{"compound": "amorphous Ge30P10Te43Se17", "method": "r2SCAN+rVV10", "remark": "a learned potential made the glass", "harmonic heat capacity (100 K) [J/(g K)]": 0.193, "harmonic heat capacity (150 K) [J/(g K)]": 0.225, "harmonic heat capacity (200 K) [J/(g K)]": 0.241, "harmonic heat capacity (250 K) [J/(g K)]": 0.250, "harmonic heat capacity (300 K) [J/(g K)]": 0.255, "harmonic heat capacity (400 K) [J/(g K)]": 0.260}
{"compound": "amorphous Ti73Bi27 oxide", "method": "r2SCAN+rVV10", "remark": "a learned potential made the glass", "harmonic heat capacity (100 K) [J/(g K)]": 0.183, "harmonic heat capacity (150 K) [J/(g K)]": 0.276, "harmonic heat capacity (200 K) [J/(g K)]": 0.350, "harmonic heat capacity (250 K) [J/(g K)]": 0.405, "harmonic heat capacity (300 K) [J/(g K)]": 0.444, "harmonic heat capacity (400 K) [J/(g K)]": 0.495}
{"compound": "glassy Mo-B-P (40 at.% B and 6 at.% P, balance Mo)", "method": "r2SCAN", "remark": "a learned potential made the glass", "harmonic heat capacity (100 K) [J/(g K)]": 0.157, "harmonic heat capacity (150 K) [J/(g K)]": 0.228, "harmonic heat capacity (200 K) [J/(g K)]": 0.277, "harmonic heat capacity (250 K) [J/(g K)]": 0.312, "harmonic heat capacity (300 K) [J/(g K)]": 0.338, "harmonic heat capacity (400 K) [J/(g K)]": 0.370}
{"compound": "amorphous Si66B25Li9 oxide", "method": "r2SCAN+rVV10", "remark": "a learned potential made the glass; the cells have voids", "harmonic heat capacity (100 K) [J/(g K)]": 0.294, "harmonic heat capacity (150 K) [J/(g K)]": 0.450, "harmonic heat capacity (200 K) [J/(g K)]": 0.584, "harmonic heat capacity (250 K) [J/(g K)]": 0.697, "harmonic heat capacity (300 K) [J/(g K)]": 0.794, "harmonic heat capacity (400 K) [J/(g K)]": 0.945}